DFT results

We ran r2SCAN on HSE06 geometries on N on O's site in bixbyite In2O3 [Ia-3] (charge 0, spin 1/2, about C1 symmetry, nucleus: In with 1 N at 2.13 Å and 5 O at 2.17 to 2.25 Å, 2.13 Å from the atom with the most spin) and found that its ¹¹⁵In nuclear quadrupole coupling constant is -193 MHz and its net unpaired spin inside the atomic Voronoi polyhedron is -0.007 electrons.
When a pair made of Zn on the Ga site and Zn on the Ga site in ZnGaInO4 [No. 10] (Ga and Zn ordered in rows, charge +1, spin 3/2, about Cs symmetry, nucleus: In with 6 O at 2.15 to 2.23 Å, 6.59 Å from the atom with the most spin) is calculated with PBEsol on HSE06 geometries (remark: a mean over unlike nuclei or directions), the ¹¹⁵In nuclear quadrupole coupling constant is 177 MHz and the net unpaired spin inside the atomic Voronoi polyhedron is 0.000 electrons.